## cyclic CCCHCHCHCH adsorbed on the Mo(111) surface
rev-vdW-DF2 results
shortest C-Mo distance (adsorbate C, surface Mo): 2.23 Å
longest carbon-carbon bond length in the adsorbate: 1.49 Å

## C2 adsorbed on Mo/N-terminated β-Mo2N(001)
rev-vdW-DF2 results
shortest C-Mo distance (adsorbate C, surface Mo): 2.04 Å
adsorbate C–C bond length: 1.32 Å